Ca2MgNpN4 in I4/mmm by r²SCAN (remark: without LO-TO splitting) -> highest zone-center phonon 607 cm-1